Calculated properties

Task: estimate the r2SCAN+rVV10 result for USb in R-3m.
Answer: local magnetic moment on U 2.62 μ_B and local magnetic moment on Sb -0.10 μ_B
As measured, USb (NaCl type, Fm-3m) has an ordered moment of 2.82 μB (for U, extrapolated to 0 K, neutron diffraction).